First-principles data

We ran ωB97X-D3(BJ) on the transition state of the gas-phase protolysis Pt(acac)2 + CH3CH(CH3)OH → Pt(CH3CH(CH3)O)(acac) + Hacac (singlet path; Hacac: acetylacetone (enol), acac: acetylacetonate) and found that its distance between the Pt and O atoms of the bond being broken is 2.07 Å, its bond order (Mayer) of the Pt–O bond undergoing cleavage is 0.45, its distance between the H and O atoms of the bond being broken is 1.43 Å, its bond order (Mayer) of the H–O bond undergoing cleavage is 0.27, its forming Pt–O bond length is 1.98 Å and its MBO of the forming Pt–O bond is 0.67.
We ran ωB97X-D3(BJ) on the transition state of the gas-phase ligand exchange Pt(acac)2 + AlI3 → Pt(acac)I + Al(acac)I2 (singlet path; acac: acetylacetonate) and found that its distance between the Pt and O atoms of the bond being broken is 1.98 Å, its bond order (Mayer) of the Pt–O bond undergoing cleavage is 0.83, its distance between the Al and I atoms of the bond being broken is 2.79 Å, its bond order (Mayer) of the Al–I bond undergoing cleavage is 0.67, its forming Pt–I bond length is 2.89 Å and its MBO of the forming Pt–I bond is 0.46.